We ran DFT (r2SCAN) on NaLaTi2O6 (space group R32) and found that its E_f is -3.31 eV per atom.
We ran DFT (r2SCAN) on ScInF6 (space group Fm-3m) and found that its D_calc is 3.34 g/cc, its signed distance to the hull of all other phases (positive above) is 5 meV atom⁻¹ and its E_coh per atom is 4.99 eV per atom.
We ran DFT (r2SCAN) on CuReN2 (space group P63/mmc) and found that its D_calc is 10.79 g/cc and its E_coh per atom is 5.42 eV per atom.
When PaRuSn (space group C2/m) is calculated with DFT (r2SCAN), the current spin polarization (I_maj − I_min)/(I_maj + I_min) is 0.0 %, the lowest intraband plasma frequency over all polarization directions is 0.38 eV, the max. eigenvalue of the ω_p tensor is 0.49 eV, the ρλ is 479.3 10⁻¹⁶ Ω m², the best-axis resistivity scaling figure of merit ρ_0 × λ is 367.9 10⁻¹⁶ Ω m² and the ρ_0λ along the worst transport axis is 588.2 10⁻¹⁶ Ω m².